Task: estimate the DFT (LDA) result for SnCdIBr3 [Cm, monoclinic] (remark: doubtful: it includes the strain energy of another functional's geometry).
Answer: excess enthalpy over a mechanical mixture of C2/m CdSnBr4 and C2/m CdSnI4 2.293 meV atom⁻¹